1. cubic FeGa4 (Im-3m): PBEsol (remark: doubtful) volume per atom 17 Å^3/atom